First-principles data

## Mg2TiIr3 [P-3m1], (10-13) surface
r2SCAN meta-GGA results
specific surface energy: 2.28 J/m^2